Simulation summary

the aqueous cleavage of the Si-N bond of Si(NH2)2F-NHSiH3 (a cluster model of silicon nitride) by water (helped by H2SO4), 3 further explicit waters, etchant at 1 mol/L, its parts already together, associative path by ωB97M-V/C-PCM//B3LYP-D4 (remark: this method missed its lab check) -> G(Int7, adduct) − G(separated reactants) at 25 °C -87.5 kJ/mol, Gibbs energy of the eighth intermediate relative to the separated reactants (adduct, 25 °C) -112.5 kJ/mol, Gibbs energy of the ninth transition state relative to the separated reactants (Si-N breaks, 25 °C) -92.4 kJ/mol, relative Gibbs energy of the post-reaction complex (25 °C, separated reactants as zero) -131.0 kJ/mol